{"formula": "free-standing HfO2 slab (parent phase: polar orthorhombic Pca21, orientation: (011), cation layers: 8)", "case": "polar along c, each face carrying 2 × 2 F in place of 2 O per 37 Å²", "xc": "r2SCAN+rVV10", "remark": "not checked against measurements; the k-mesh can miss a band edge", "Eea relative to the bulk conduction-band edge (positively polarised face) [eV]": 3.79, "electron affinity χ of the negatively poled surface, referenced to the bulk conduction band minimum [eV]": 5.74}
{"formula": "a free-standing (211) film of 2 cation layers cut from antipolar orthorhombic (Pbca) Hf0.5Zr0.5O2", "case": "indexed on a 10.0 × 5.2 × 5.1 Å cell, Hf and Zr in alternate planes, bare", "xc": "one-shot HSE06 on r2SCAN+rVV10 orbitals and geometries", "remark": "not checked against measurements; it may have no barrier to the lower form; only metastable; the k-mesh can miss a band edge", "EA (bulk band edge, higher-vacuum-level surface) [eV]": 2.45, "electron affinity χ of the lower-E_vac face, referenced to the bulk conduction band minimum [eV]": 2.41}
{"formula": "slab model of the monoclinic ZrO2 (100) surface (P21/c, free-standing, 5 cation layers)", "case": "nothing adsorbed on either face", "xc": "one-shot HSE06 on r2SCAN+rVV10 orbitals and geometries", "remark": "not checked against measurements; the k-mesh can miss a band edge", "EA (bulk band edge, higher-vacuum-level surface) [eV]": 3.19, "electron affinity χ of the lower-E_vac face, referenced to the bulk conduction band minimum [eV]": 2.92}